DFT results

Formula; Space group; System; Method; Remark; Result
CaF2O2Ti; R3m, No. 160; -; DFT (r2SCAN); doubtful: it includes the strain energy of another functional's geometry; formation enthalpy -3.51 eV per atom
Ti3NbO8; P-4m2; -; MACE-MPA-0 (machine-learned potential); without LO-TO splitting; highest Γ-point phonon frequency 589 cm⁻¹
Ca2AlTaO6; P4/mmm; -; r2SCAN+D3(BJ); -; formation enthalpy -3.32 eV per atom
indium gallium telluride (InGaTe2); -; 2D sheet; GLLB-SC; -; reciprocal of the direction-averaged inverse hole effective mass 2.247 m_e